HfIrCoAl in F-43m
functional: HISS
magnetic moment: 0.25 Bohr magnetons per atom

Co6Ni3Cu in Amm2
functional: r2SCAN meta-GGA
formation energy from the elements: 0.01 eV per atom

Zr3GeO8 in I-42m, P dopant on a Ge site, 1 out of 4
functional: rev-vdW-DF2
total magnetization of the cell: 0.980 μ_B
maximum local spin moment: 0.245 μ_B

AlZn7S5Te3 in P1, distant dopant pair
functional: PET-OMat-S (machine-learned potential)
pair interaction energy E_int (negative values indicate attraction): 0.709 eV

BaPd2Al5 in Immm
functional: GGA-PBEsol
average volume per atom: 19.4 Å3/atom

WMnNi2 in I4/mmm, (100)-oriented surface, film 5.3 angstroms in thickness
functional: GGA-PBEsol
average nearest-neighbor distance: 2.473 Å
vertical distance between the film's topmost and bottommost nuclei: 3.881 Å
minimum atomic pair distance r_min: 2.420 Å

Ca2Ni3CuGa4 in P-4m2
functional: r2SCAN+rVV10
density of electronic states g(E) within roughly 0.4 eV on either side of the Fermi level: 0.530 states/eV per atom

AgBiSBr2 in Cmcm, Cl dopant on a S site, 1 out of 6
functional: N12
remark: doubtful: it includes the strain energy of another functional's geometry
substitution energy: 0.05 eV